First-principles data

Within r2SCAN ΔSCF on r2SCAN+rVV10 geometries, a surface Ru atom (bonded to 9 Ru, and to Si of the adsorbate; level with the adsorbate-free surface's top heavy atom) beside reacted Si(nPr)Cl3 (split into C3H7Cl2Si (on Ru) and Cl (on Ru)) on clean Ru(0001) surface (coverage = 0.99/nm2) (remark: its lab check passed, but had no case like this; other products may be lower) is found to have a core-level Ru 3d5/2 binding energy (from the Fermi level, calibrated to one measured line) of 279.62 eV, a core-level Ru 3d5/2 binding-energy shift (relative to the substrate's own line) of -0.37 eV, an initial-state part of the Ru 3d5/2 shift (relative to the substrate's own line) of -0.45 eV and a final-state (screening) part of the Ru 3d5/2 shift (relative to the substrate's own line) of 0.08 eV.

Within RPBE ΔSCF on r2SCAN+rVV10 geometries, a surface Ru atom (bonded to 6 Al and 4 Ru, and to N and Al of the adsorbate; 0.2 Å above the adsorbate-free surface's top heavy atom; one of 2 alike) beside intact adsorbed Al(NMe2)3 on bare RuAl(110) surface (coverage = 1.00/nm2) (remark: its lab check passed, but had no case like this; its calibration, in a metal, may not carry over) is found to have a core-level Ru 3d5/2 binding energy (from the Fermi level, calibrated to one measured line) of 278.97 eV.